First-principles data

GaAlNP (Pmm2, no. 25), neutral aluminum vacancy, 32-atom cell, from the pure elements; PET-OMAD-S (machine-learned potential); formation enthalpy 3.72 eV
BaAl2 (Fd-3m, no. 227), neutral barium vacancy, 24-atom cell, Al-rich; DFT-LDA (remark: doubtful: it includes the strain energy of another functional's geometry); formation enthalpy 1.59 eV
TaMoSe3Te (P3m1, no. 156), neutral interstitial copper atom, 24-atom cell, from the pure elements; PET-OMat-S (machine-learned potential) (remark: doubtful: it includes the strain energy of another functional's geometry); formation enthalpy 0.88 eV
Au2Ag (Immm, no. 71), neutral gold vacancy, 27-atom cell, Ag-rich; DFT (PBEsol); formation enthalpy 0.67 eV
Hf3ZnN (Cmcm, no. 63), neutral zinc self-interstitial, 30-atom cell, from the pure elements; r2SCAN+rVV10; formation enthalpy 3.12 eV
cubic perovskite RbCdF3, neutral fluorine vacancy, 40-atom cell, from the pure elements; SevenNet-0 (machine-learned potential); formation enthalpy 3.25 eV
WS2, neutral W vacancy in a sheet, 36-atom cell, S-rich; DFT (PBEsol); formation enthalpy 4.33 eV
BeBr2 (P3121, no. 152), neutral bromine self-interstitial, 27-atom cell, Be-rich; r2SCAN meta-GGA (remark: doubtful: it includes the strain energy of another functional's geometry); formation enthalpy 3.01 eV
ordered Ta0.25Nb0.75P (P1, no. 1), neutral niobium vacancy (site 1 of 3), 24-atom cell, from the pure elements; DFT (PBEsol); formation enthalpy 4.87 eV
Si6C5Ge (P1, no. 1), neutral silicon on the carbon site (site 4 of 5), 24-atom cell, from the pure elements; SevenNet-0 (machine-learned potential); formation enthalpy 3.54 eV
TiRu2NbO8 (Cmmm, no. 65), neutral interstitial hydrogen atom, 24-atom cell, from the pure elements; r2SCAN meta-GGA; formation enthalpy -0.34 eV
ordered In0.25Ga0.25Al0.5N (P-42m, no. 111), neutral indium vacancy, 64-atom cell, from the pure elements; DFT (PBEsol); formation enthalpy 6.01 eV
Li2TaNbO6 (R3), neutral Ta vacancy, 40-atom cell, from the pure elements; MACE-MPA-0 (machine-learned potential); formation enthalpy 17.28 eV
ordered In0.25Ga0.75Se0.75S0.25 (P3m1, no. 156), neutral indium self-interstitial, 32-atom cell, from the pure elements; optB86b-vdW (remark: doubtful: it includes the strain energy of another functional's geometry); formation enthalpy 1.78 eV
InGa2Al3N6 (Pm, no. 6), neutral gallium self-interstitial, 24-atom cell, from the pure elements; DFT (PBEsol); formation enthalpy 7.71 eV
delta-TiN, neutral nitrogen self-interstitial, 54-atom cell, Ti-rich; DFT-LDA; formation enthalpy 8.55 eV